tetragonal Ga₂Al₂P₃N in I4̄2m
functional: LDA
me*: 0.20 mₑ

Zn5S3Te2 in C2, neutral Te vacancy, 40-atom cell, from the pure elements
functional: AM05
remark: doubtful: it includes the strain energy of another functional's geometry
E_f: 2.77 eV